Computed values

Task: estimate the CCSD(T)//ωB97X-D3(BJ) result for the gas-phase DEA reaction SiCl4 + e⁻ → SiCl3 + Cl⁻ (remark: not checked against measurements).
Answer: thermochemical threshold E_th(0 K) 1.16 eV

Task: estimate the r²SCAN+rVV10 result for the reaction [C2H5O]* + MoO2Cl2 → Cl* + [C2H5O]MoO2Cl at a full inhibitor layer of ethanol (bound by EtOH + OH* → C2H5O* + H2O; 3.4 per nm²) on amorphous SiO2 with 4.1 OH per nm² (1.45 nm² cell) (remark: not checked against measurements; an unconfirmed saddle; one patch of a glass that a learned potential made; the slab has a lower form).
Answer: transition-state energy relative to the separated reactants 0.54 eV and reaction barrier from the adsorbed state 1.11 eV

Q: What does DD-PBE0 on HSE06 geometries give for the N-Al pair (N_O–Al_Hf) in m-HfO2 (charge -1, spin 1/2, on the O site with 3 Hf at a mean 2.08 Å, about C1 symmetry, nucleus: O with 1 Al at 1.85 Å and 2 Hf at 2.02 to 2.12 Å, 2.73 Å from the atom with the most spin) (remark: this charge is never the stable one)?
A: The isotropic hyperfine interaction with the oxygen-17 nucleus is -6.46 MHz, the ¹⁷O axial hyperfine parameter b with A∥ = a + 2b is -2.89 MHz, the e²qQ/h for ¹⁷O is -1.00 MHz and the Voronoi atomic spin population ρ is 0.016 electrons.

Task: estimate the ωB97M-V//ωB97X-D3(BJ) result for ion-pair dissociation of gaseous La(SH) into La⁺ and SH⁻ by electron impact (remark: not checked against measurements; spin-contaminated; an atom's spin-orbit lowering may be too small).
Answer: thermochemical threshold E_th(0 K) 7.03 eV

Q: What does PBEsol on r²SCAN+rVV10 geometries give for a freestanding AlN thin film with (0001) orientation and 6 cation layers derived from the wurtzite structure (P63mc) (2×2 slab, F⁻ on the positive side and H⁺ on the negative side, each at a coverage of 4 per 33 Å²) (remark: not checked against measurements; unsure, as the film's gap is nearly or fully closed in r2SCAN+rVV10; sensitive to the arrangement of H)?
A: The vacuum level difference between the polar faces (positive minus negative) is 5.05 eV.

Q: What does r²SCAN-D4//ωB97X-D3(BJ) give for gaseous Zn(iPr) (name: isopropylzinc) (remark: not checked against measurements)?
A: The vertical ionisation energy (VIE) is 6.97 eV, the first adiabatic ionization energy is 6.83 eV, the EA_vert is 0.62 eV, the adiabatic electron affinity is 0.70 eV and the negative-ion vertical detachment energy is 0.75 eV.

Q: What does rev-vdW-DF2//r²SCAN+rVV10 give for the reaction [C4H7O]* + Mo(NtBu)2(NMe2)2 → NMe2* + [C4H7O]Mo(NtBu)2(NMe2)* (Mo(NtBu)2(NMe2)2 = bis(tert-butylimido)bis(dimethylamido)molybdenum) at a full inhibitor layer of butanal (bound by butanal → C4H7O* + ½ H2; 5.6 per nm²) on clean TiN(100) surface (1.78 nm² of surface per supercell) (remark: not checked against measurements; from a constrained structure, not a true saddle)?
A: The transition-state energy relative to the separated reactants is 5.68 eV.

Q: What does r²SCAN-D4//ωB97X-D3(BJ) give for the gas-phase dissociative electron attachment e⁻ + SiH2(vinyl) → SiH(vinyl) + H⁻ (remark: not checked against measurements)?
A: The thermochemical threshold E_th(0 K) is 2.42 eV.